Q: What does LAK + Landauer transport give for the Σ3 (111) symmetric tilt grain boundary about the [1-10] axis in CsCl-type RuAl, with Ag substituting for Ru (GB solute coverage = 3.24 atoms nm⁻²) (remark: the same calculation in r2SCAN missed its lab check on pure metals' clean boundaries; the solute hardly binds there; the solute's site lies off the boundary plane; may not be converged)?
A: The solute-induced increase in specific grain boundary resistance is 0.22 fΩ m², the area-normalized resistance is 1.75 fΩ m², the mean electron reflectance is 70.8 % and the Landauer G/A is 0.4049 ×10¹⁵ S/m².

Q: What does PBE0-D3(BJ) on r²SCAN+rVV10 geometries give for one Ar atom in a-Ga2O3 (most favorable site in one cell, center to nearest glass atom 2.38 Å before insertion, shortest contact after insertion 2.64 Å for Ar–O) (remark: not checked against measurements; a learned potential made the glass)?
A: The energy of solution from the gas phase (negative if energetically favourable) is 0.83 eV.

Task: estimate the PBEsol ΔSCF on r²SCAN+rVV10 geometries result for a C atom (in C13H17HfO; bonded to 3 H and C; 1.7 Å above the adsorbate-free surface's top heavy atom) of reacted Hf(MeCp)2Me(OMe) (split into C13H17HfO (on O) and CH3 (on Ru)) on Ru(0001)-p(2×2)-O (θ = 1/4, hcp sites) (surface coverage 0.57 nm⁻²) (remark: not checked against measurements; other products may be lower).
Answer: core-level C 1s binding-energy shift (relative to C bonded to 3 H and C in gaseous Hf(MeCp)2Me(OMe), after adding the adsorbate-free surface's work function) -0.78 eV

Q: What does G0W0@ωB97X-D3(BJ)//ωB97X-D3(BJ) give for gaseous Ni(PH3) (name: (phosphine)nickel) (remark: not checked against measurements)?
A: The ionization energy of occupied level 1, counted from the highest, degenerate levels grouped is 6.1 eV, the ionization energy of occupied level 2, counted from the highest, degenerate levels grouped is 6.2 eV, the ionization energy of occupied level 3, counted from the highest, degenerate levels grouped is 6.6 eV, the ionization energy of occupied level 4, counted from the highest, degenerate levels grouped is 11.5 eV, the ionization energy of occupied level 5, counted from the highest, degenerate levels grouped is 13.7 eV and the ionization energy of occupied level 6, counted from the highest, degenerate levels grouped is 21.0 eV.

Task: estimate the DD-r²SCAN result for the (S(C) + C(i)) complex in 4H-silicon carbide [#186] (C k-site, spin moment 1 μB at q = +3, 0 μB at q = +2, not the ground-state structure at q = +2 but a metastable one) (remark: the pair isn't bound at some charges).
Answer: (3+/2+) charge transition level above the VBM 0.87 eV and (3+/2+) charge transition level below the CBM 2.63 eV

Q: What does PBEsol ΔSCF on r²SCAN+rVV10 geometries give for a surface N atom (bonded to 2 H and Hf, and to Hf of the adsorbate; donating an H bond to O; 0.6 Å above the adsorbate-free surface's top heavy atom) beside reacted Hf(NMe2)4 (turned into C8H25HfN4 (with H from the slab, on N and O)) on aminated m-HfO2(001) (3.8 μ-NH2 nm⁻², 3.8 μ-OH nm⁻²) (surface coverage 0.95 nm⁻²) (remark: its lab check passed, but had no case like this; the surface is metastable, as it has a lower form; other products may be lower)?
A: The EB(N 1s) (adsorbate-free surface E_vac = 0, calibrated to one experimental line) is 402.09 eV.

Task: estimate the G0W0@ωB97X-D3(BJ)//ωB97X-D3(BJ) result for gaseous SiH(NEt2)2 (name: bis(diethylamido)hydridosilicon) (remark: not checked against measurements).
Answer: ionization energy of occupied level 1, counted from the highest, degenerate levels grouped 6.9 eV, ionization energy of occupied level 2, counted from the highest, degenerate levels grouped 8.3 eV, ionization energy of occupied level 3, counted from the highest, degenerate levels grouped 8.7 eV, ionization energy of occupied level 4, counted from the highest, degenerate levels grouped 9.5 eV, ionization energy of occupied level 5, counted from the highest, degenerate levels grouped 11.5 eV and ionization energy of occupied level 6, counted from the highest, degenerate levels grouped 11.6 eV

Q: What does transition-state theory on RPBE with r²SCAN+rVV10's prefactor give for a single Bi adatom at an A step (with a square microfacet) of Zn(0001) (remark: the same calculation in r2SCAN+rVV10 missed its lab check on barriers; only a scale, as the barrier is under 3 kT)?
A: The kex,down per path (T = 25 °C) is 2.3e+11 s⁻¹, the kex,down per path (T = 100 °C) is 3.4e+11 s⁻¹, the kex,down per path (T = 250 °C) is 5.1e+11 s⁻¹ and the kex,down per path (T = 400 °C) is 6.3e+11 s⁻¹.